* GdTlCs2F6 (Fm-3m): DFT-r2SCAN formation energy per atom -3.29 eV/atom
* Cr4W3 (I4/mmm): DFT-r2SCAN formation energy per atom 0.18 eV/atom
* Pu2Cl3F (C2/m): r2SCAN+rVV10 formation energy per atom -2.62 eV/atom
* Zn17Ba2 (R-3m): DFT-r2SCAN formation energy per atom -0.16 eV/atom
* BiP2O6 (Cmcm): DFT-r2SCAN formation energy per atom -1.99 eV/atom
* Bi2CeK3Se6 (C2/m): r2SCAN+rVV10 formation energy per atom -1.30 eV/atom
* Fr5PaSe5 (C2/m): r2SCAN+rVV10 formation energy per atom -1.38 eV/atom
* Ca10(AsO4)6S (P-3): DFT-r2SCAN formation energy per atom -2.51 eV/atom
* Ce2SbS5Br (P21/c): DFT-r2SCAN formation energy per atom -1.56 eV/atom
* PuNa2RbF6 (R3): r2SCAN+U formation energy per atom -3.40 eV/atom
* CdCu2BaF8 (I422): r2SCAN+U formation energy per atom -2.60 eV/atom
* SnInRbAs2 (C2/m): r2SCAN+rVV10 formation energy per atom -0.39 eV/atom
* RhInF6 (R-3): DFT-r2SCAN formation energy per atom -2.29 eV/atom
* InTcPa (C2/m): DFT-r2SCAN formation energy per atom -0.38 eV/atom
* K2SmTbO4 (P2/m): DFT-r2SCAN formation energy per atom -2.96 eV/atom
* Pd3Rh2 (R-3m): DFT-r2SCAN formation energy per atom 0.03 eV/atom